Relaxed structures from a DFT study of interstitial H in amorphous In-Ga-Zn oxide (In:Ga:Zn = 5:1:6)

They can include metastable forms and reference structures, such as a clean host or a free molecule. Learned potentials proposed many of the starting structures, and made any amorphous part.

A periodic cell (Ga6HIn30O90Zn36, charge +1), relaxed in r2SCAN:
163
Lattice="12.7285 0 0 0 12.7285 0 0 0 12.7285" pbc="T T T"
O 8.248 2.99 0.03
O 5.244 7.12 0.232
In 4.829 4.988 0.321
Ga 12.462 7.302 0.324
O 11.738 2.395 0.446
Zn 11.288 4.319 0.433
O 0.113 5.456 0.388
O 8.335 5.896 0.369
In 7.048 10.457 0.439
Zn 3.986 1.179 0.915
Zn 9.222 7.458 1.017
O 12.245 10.214 1.14
O 2.771 5.579 1.154
O 3.376 8.986 1.188
O 2.099 1.057 1.278
O 9.044 10.497 1.309
O 9.76 0.846 1.501
In 10.777 11.71 1.453
Zn 1.199 11.905 1.456
O 5.79 1.367 1.685
Zn 5.216 8.377 1.747
In 8.258 4.329 1.811
O 0.48 7.738 1.968
In 7.765 0.649 2.052
O 10.316 4.118 2.11
O 6.021 4.552 2.075
O 6.345 9.818 2.27
O 12.395 0.205 2.362
In 1.059 5.579 2.378
Zn 1.891 9.01 2.45
In 11.252 2.127 2.541
O 10.04 7.973 2.693
Zn 11.812 9.008 2.831
O 0.325 3.354 2.956
Zn 8.858 9.625 3.013
O 7.879 2.617 3.054
O 1.514 10.832 3.076
In 1.788 1.884 3.192
In 5.714 2.737 3.348
O 5.157 7.205 3.313
O 3.618 2.81 3.511
Ga 6.246 5.77 3.503
O 8.083 5.768 3.487
O 10.676 10.859 3.615
O 7.844 12.123 3.628
O 12.159 6.087 3.742
O 4.639 12.21 3.868
Zn 12.623 11.897 4.022
In 10.084 6.254 4.067
In 6.315 10.787 4.204
O 1.926 5.542 4.282
O 2.29 8.36 4.292
O 10.461 1.429 4.416
Zn 9.159 2.926 4.517
Ga 4.026 7.947 4.533
In 3.005 11.162 4.46
Zn 9.525 12.461 4.468
O 1.625 0.349 4.61
O 5.428 4.667 4.785
O 8.123 9.529 4.782
In 12.651 4.367 4.916
Zn 0.74 7.238 4.853
O 12.402 8.964 4.876
O 4.62 9.64 4.94
In 3.258 4.199 5.016
O 6.067 1.764 5.138
O 10.572 4.314 5.105
O 1.43 3.007 5.528
Zn 4.884 0.378 5.573
In 10.496 9.861 5.583
O 10.033 7.602 5.782
O 12.227 11.58 5.903
O 4.345 6.963 6.119
Ga 1.627 1.289 6.207
O 8.263 3.49 6.151
Zn 8.149 8.197 6.186
O 6.008 11.576 6.291
O 9.56 11.715 6.323
O 0.231 5.982 6.459
In 0.722 10.023 6.497
Ga 7.052 2.219 6.575
H 4.87 7.644 6.613
O 2.662 11.037 6.59
O 3.438 1.12 6.784
In 5.815 5.16 6.78
Zn 10.067 3.682 6.918
O 7.421 6.58 7.025
Zn 4.694 10.319 6.967
O 3.355 4.437 7.101
In 11.193 0.26 7.164
In 11.426 7.127 7.339
O 11.395 9.286 7.531
In 7.751 11.511 7.471
O 0.456 1.013 7.57
O 5.892 3.218 7.614
Zn 1.513 5.069 7.611
Zn 3.045 7.724 7.602
O 7.668 0.874 7.662
O 1.371 8.588 7.734
O 7.79 9.41 7.738
Zn 4.009 2.652 7.8
O 10.425 2.07 7.929
O 4.683 8.684 7.948
O 10.35 5.327 7.989
Zn 3.17 12.303 8.121
Zn 8.445 5.639 8.444
Zn 6.388 7.71 8.37
O 5.595 5.878 8.728
O 0.496 3.892 8.827
O 2.234 6.454 8.876
O 10.939 11.886 8.936
O 4.601 11.32 9.02
In 8.698 1.819 9.181
Ga 11.212 10.101 9.2
In 0.882 1.967 9.45
O 8.15 3.841 9.372
O 2.616 0.793 9.508
In 3.825 5.34 9.532
O 11.957 6.968 9.506
O 4.155 3.301 9.62
In 11.615 4.85 9.61
Zn 6.166 3.569 9.665
Zn 7.992 9.555 9.724
In 1.175 8.157 9.816
O 7.64 11.532 9.816
Zn 4.718 9.479 9.884
O 6.421 8.482 10.141
O 8.616 6.509 10.233
O 9.858 9.298 10.188
O 0.024 9.91 10.204
O 6.611 1.593 10.37
In 5.702 12.308 10.529
Zn 10.301 7.406 10.561
Zn 11.366 12.636 10.664
O 9.74 1.14 10.813
O 3.15 8.847 10.803
O 0.325 0.658 11.024
Zn 3.52 2.256 11.079
Zn 2.229 12.509 11.103
O 10.615 4.406 11.316
In 8.513 4.624 11.341
Zn 8.736 12.233 11.312
O 1.687 2.97 11.446
O 6.32 4.9 11.388
O 3.326 5.622 11.463
In 6.914 7.083 11.621
O 4.124 0.452 11.771
O 5.392 10.591 11.844
O 1.016 7.966 11.949
O 10.463 11.506 11.992
Zn 0.312 10.019 12.107
Zn 1.835 4.645 12.323
Zn 9.885 9.634 12.253
In 6.417 2.003 12.4
Zn 3.583 10.289 12.396
Zn 9.946 1.92 12.543
In 3.077 7.454 12.468
O 10.798 7.774 12.469
O 8.049 8.657 12.514
O 1.88 11.215 12.453
Zn 0.721 1.771 12.658
O 4.532 2.957 12.678
O 7.353 12.599 12.698

A periodic cell (Ga6HIn30O90Zn36, charge +1), relaxed in HSE06:
163
Lattice="12.7285 0 0 0 12.7285 0 0 0 12.7285" pbc="T T T"
O 8.232 2.994 0.02
O 5.252 7.109 0.223
In 4.852 4.989 0.314
Ga 12.462 7.291 0.313
O 11.724 2.368 0.436
Zn 11.295 4.296 0.432
O 0.11 5.449 0.405
O 8.336 5.884 0.376
In 7.044 10.463 0.445
Zn 3.981 1.19 0.903
Zn 9.219 7.453 1.018
O 12.22 10.2 1.138
O 2.772 5.585 1.156
O 3.365 8.964 1.168
O 2.091 1.061 1.294
O 9.034 10.479 1.329
In 10.755 11.69 1.444
O 9.743 0.823 1.494
Zn 1.198 11.904 1.469
O 5.793 1.374 1.685
Zn 5.206 8.369 1.741
In 8.261 4.321 1.808
O 0.474 7.742 1.953
In 7.76 0.649 2.067
O 10.302 4.061 2.093
O 6.022 4.559 2.082
O 6.246 9.884 2.228
O 12.361 0.156 2.35
In 1.064 5.617 2.368
In 11.25 2.092 2.523
Zn 1.905 8.999 2.456
O 10.035 7.956 2.703
Zn 11.8 8.991 2.82
O 7.865 2.617 3.044
O 0.306 3.314 2.956
Zn 8.886 9.622 3.053
O 1.532 10.825 3.088
In 1.8 1.906 3.193
In 5.716 2.742 3.339
O 5.212 7.232 3.331
O 3.625 2.817 3.511
O 8.103 5.745 3.492
Ga 6.265 5.772 3.508
O 10.658 10.809 3.65
O 7.827 12.133 3.64
O 12.15 6.092 3.728
O 4.645 12.238 3.877
Zn 12.63 11.89 4.026
In 10.086 6.262 4.085
O 2.31 8.266 4.244
In 6.295 10.784 4.181
O 1.887 5.48 4.266
O 10.449 1.415 4.38
Zn 9.176 2.93 4.493
Ga 4.052 7.962 4.529
In 3.009 11.218 4.452
Zn 9.516 12.443 4.481
O 1.615 0.374 4.598
O 8.003 9.495 4.74
O 5.418 4.702 4.793
In 12.661 4.365 4.879
Zn 0.74 7.223 4.855
O 12.45 8.969 4.904
O 4.575 9.675 4.921
In 3.259 4.199 5.004
O 10.599 4.325 5.104
O 6.05 1.819 5.151
O 1.429 3.018 5.534
Zn 4.917 0.394 5.58
In 10.571 9.867 5.62
O 10.037 7.636 5.782
O 12.244 11.562 5.917
O 8.308 3.464 6.143
O 4.358 7.003 6.124
Ga 1.632 1.304 6.202
Zn 8.138 8.222 6.182
O 6.009 11.58 6.288
O 9.575 11.691 6.337
O 0.226 5.992 6.46
In 0.758 10.018 6.51
Ga 7.06 2.25 6.576
H 4.858 7.692 6.629
O 2.655 11.067 6.567
O 3.439 1.136 6.782
In 5.775 5.205 6.784
Zn 10.099 3.664 6.908
O 7.416 6.584 7.038
Zn 4.676 10.335 6.951
O 3.353 4.454 7.072
In 11.215 0.232 7.187
In 11.413 7.109 7.337
In 7.745 11.524 7.457
O 0.462 1.018 7.563
O 5.913 3.266 7.61
Zn 1.499 5.058 7.616
Zn 3.07 7.714 7.638
O 11.425 9.259 7.55
O 7.66 0.887 7.658
O 7.803 9.438 7.732
Zn 4.029 2.685 7.775
O 1.432 8.641 7.782
O 10.432 2.036 7.916
O 4.701 8.706 7.936
O 10.352 5.316 7.99
Zn 3.174 12.331 8.122
Zn 8.443 5.62 8.445
Zn 6.393 7.722 8.375
O 5.547 5.916 8.715
O 0.479 3.881 8.847
O 2.233 6.441 8.883
O 10.981 11.862 8.942
O 4.587 11.335 9.026
In 8.713 1.818 9.162
Ga 11.227 10.078 9.214
In 0.878 1.961 9.447
O 8.157 3.822 9.388
O 2.602 0.807 9.513
O 11.949 6.955 9.497
O 4.159 3.314 9.605
In 11.607 4.852 9.612
In 3.822 5.341 9.553
Zn 6.171 3.552 9.671
Zn 7.992 9.575 9.711
In 1.176 8.149 9.822
O 7.627 11.546 9.806
Zn 4.723 9.485 9.881
O 6.432 8.486 10.145
O 8.613 6.498 10.237
O 9.858 9.293 10.187
O 0.023 9.88 10.227
O 6.589 1.58 10.387
In 5.689 12.31 10.524
Zn 10.294 7.404 10.564
Zn 11.352 12.629 10.676
O 9.725 1.139 10.8
O 3.159 8.829 10.806
O 0.316 0.665 11.012
Zn 3.53 2.268 11.069
Zn 2.223 12.521 11.114
O 10.61 4.419 11.311
In 8.51 4.627 11.346
Zn 8.712 12.245 11.308
O 6.327 4.923 11.377
O 1.696 2.968 11.456
O 3.337 5.613 11.475
In 6.919 7.09 11.618
O 4.115 0.459 11.768
O 5.399 10.608 11.835
O 1.024 7.933 11.941
O 10.434 11.503 11.996
Zn 0.34 10.001 12.125
Zn 1.845 4.641 12.338
Zn 9.877 9.626 12.254
In 6.422 1.985 12.409
Zn 3.591 10.275 12.397
Zn 9.92 1.909 12.546
In 3.086 7.441 12.46
O 10.799 7.765 12.472
O 8.037 8.66 12.524
O 1.887 11.216 12.463
Zn 0.715 1.774 12.649
O 4.558 2.965 12.67
O 7.352 12.596 12.72
